Formula; Space group; Case; Theory; Remark; Result
B2 IrAl; -; -; PBE; doubtful; D(E) averaged from about 0.2 eV below to about 0.2 eV above E_F 0.288 states/eV per atom
Cu3Cd3P4; P-43m; at the lattice parameters of Cu3Zn3P4; PBEsol; -; D(E) averaged from about 0.2 eV below to about 0.2 eV above E_F 0.423 states/eV per atom
Ga4N; Pm-3m; -; PBEsol; -; D(E) averaged from about 0.2 eV below to about 0.2 eV above E_F 0.482 states/eV per atom
Ba2ZrSnSe6; P4/mmm; -; RPBE; -; D(E) averaged from about 0.2 eV below to about 0.2 eV above E_F 0.388 states/eV per atom
ZrCuPb2; P4/nmm; (001) in-plane biaxial strain of +3.6%, no out-of-plane cell relaxation; LDA; -; D(E) averaged from about 0.2 eV below to about 0.2 eV above E_F 0.539 states/eV per atom
HfV3N4; P4/mmm; -; PBEsol; -; D(E) averaged from about 0.2 eV below to about 0.2 eV above E_F 0.811 states/eV per atom
V4P2O; P-6m2; at a pressure of 10 GPa; PBEsol; -; D(E) averaged from about 0.2 eV below to about 0.2 eV above E_F 1.085 states/eV per atom
L12 AuAg3; Pm-3m; -; PBE; doubtful; D(E) averaged from about 0.2 eV below to about 0.2 eV above E_F 0.275 states/eV per atom
ordered TiSi0.5Ge0.5; C2/m; -; PBE; -; D(E) averaged from about 0.2 eV below to about 0.2 eV above E_F 0.546 states/eV per atom
CoNiSn2; Pmm2; +2.4% uniaxial strain parallel to [100]; PBEsol; -; "D(E) averaged from about 0.2 eV below to about 0.2 eV above E_F 0.656 states/eV per atom; average v_F 2.739 10⁵ m/s; spin polarisation of the electronic states near the Fermi level -53.50 %; largest on-site spin moment 0.413 μB"
Nb3Sn; Pm-3m; -; SCAN; -; D(E) averaged from about 0.2 eV below to about 0.2 eV above E_F 0.929 states/eV per atom
AgSb2Au; Cmmm; at a pressure of 4.5 GPa; LDA; -; "D(E) averaged from about 0.2 eV below to about 0.2 eV above E_F 0.381 states/eV per atom; average v_F 12.31 10⁵ m/s"